Simulation summary

Calculations on lithium carbonate (C2/m) with PBEsol (remark: doubtful: it includes the strain energy of another functional's geometry) yield an enthalpy of formation of -1.9 eV per atom. In experiments on Li2CO3 (C2/c), the formation enthalpy is -1215.9 kJ/mol (298 K). Calculations on the (001) face of NiCoB2 (P21/m) (thickness t = 16.0 Å) with PBEsol yield an E_surf of 2.6 J m-2. With PBE, we obtain for the (010) face of ordered Sn0.2Ge0.8Te (Cm) (thickness t = 4.2 Å) (remark: doubtful: it includes the strain energy of another functional's geometry) an E_surf of 0.1 J m-2. Calculations on the Ga_Al⁰ defect (site 2 of 3) in ordered Ga0.5Al1.5O3 (R3) (supercell of 40 atoms) with PBEsol yield an avg. 1NN radial relaxation around the defect (+ outward, − inward) of 0.052 angstrom and a displacement d_max of the most displaced host atom of 0.067 angstrom.